Computed values

Task: estimate the r2SCAN meta-GGA result for tetragonal Cs8Pt in I4/m, no. 87.
Answer: transparency bandwidth above the lowest plasmon energy 0.00 eV, width of the spectral range with hyperbolic behavior 0.00 eV, chroma C* 21, L* value 38, redness (a*) 20 and b* -7

Task: estimate the r2SCAN meta-GGA result for orthorhombic Ta3WS8 in Imm2, no. 44.
Answer: transparency bandwidth above the lowest plasmon energy 0.69 eV, width of the spectral range with hyperbolic behavior 0.30 eV, chroma C* 7, L* value 59, redness (a*) -2 and b* -7

Task: estimate the r2SCAN meta-GGA result for CaBi3O6 in R-3.
Answer: transparency bandwidth above the lowest plasmon energy 0.13 eV, width of the spectral range with hyperbolic behavior 1.14 eV, chroma C* 2, L* value 47, redness (a*) -1 and b* 2

Q: What does r2SCAN meta-GGA give for tetragonal Sr6CaBi2F10 in I4/mmm, no. 139?
A: The transparency bandwidth above the lowest plasmon energy is 1.71 eV, the width of the spectral range with hyperbolic behavior is 1.96 eV, the b* is 69, the daylight transmittance at a film thickness of 10 nm is 98 %, the volume-normalized absorption cross-section of a small spherical particle in water, averaged over λ = 700–1350 nm is 43.0 μm² per μm³ and the volume-normalized absorption cross-section of a small spherical particle in water, averaged over λ = 400–700 nm is 4.7 μm² per μm³.

Q: What does r2SCAN meta-GGA give for trigonal CaHfZrN3 in P3m1, no. 156?
A: The transparency bandwidth above the lowest plasmon energy is 0.00 eV, the width of the spectral range with hyperbolic behavior is 0.27 eV, the chroma C* is 26, the L* value is 43, the redness (a*) is 23 and the b* is -10.

Q: What does r2SCAN meta-GGA give for tetragonal ScTi13N16 in P4/mmm, no. 123?
A: The transparency bandwidth above the lowest plasmon energy is 0.00 eV, the width of the spectral range with hyperbolic behavior is 0.00 eV, the chroma C* is 7, the L* value is 65, the redness (a*) is -6 and the b* is -2.

Q: What does r2SCAN+rVV10 give for AlTiN2 in P4/mmm?
A: The transparency bandwidth above the lowest plasmon energy is 0.21 eV, the width of the spectral range with hyperbolic behavior is 0.09 eV, the chroma C* is 56, the L* value is 57, the redness (a*) is 48 and the b* is 28.

Task: estimate the r2SCAN+rVV10 result for LiMgTaO3 in Imm2.
Answer: transparency bandwidth above the lowest plasmon energy 2.93 eV, width of the spectral range with hyperbolic behavior 3.02 eV, chroma C* 15, L* value 83, redness (a*) -5 and b* 14

Q: What does r2SCAN+rVV10 give for indium monotelluride-II?
A: The transparency bandwidth above the lowest plasmon energy is 0.09 eV, the width of the spectral range with hyperbolic behavior is 0.00 eV, the chroma C* is 17, the L* value is 73, the redness (a*) is -10 and the b* is -14.

Q: What does r2SCAN meta-GGA give for rhombohedral LiPt2Al4 in R-3m, no. 166?
A: The transparency bandwidth above the lowest plasmon energy is 0.00 eV, the width of the spectral range with hyperbolic behavior is 0.00 eV, the chroma C* is 62, the L* value is 90, the redness (a*) is -11 and the b* is 61.

Task: estimate the r2SCAN meta-GGA result for rhombohedral Ca2Nd2O3N in R-3m, no. 166.
Answer: transparency bandwidth above the lowest plasmon energy 1.15 eV, width of the spectral range with hyperbolic behavior 1.28 eV, chroma C* 25, L* value 62, redness (a*) 6 and b* 25

Task: estimate the r2SCAN meta-GGA result for Ge2SbO6 in P42/mnm.
Answer: transparency bandwidth above the lowest plasmon energy 0.19 eV, width of the spectral range with hyperbolic behavior 0.19 eV, chroma C* 21, L* value 39, redness (a*) 11 and b* 18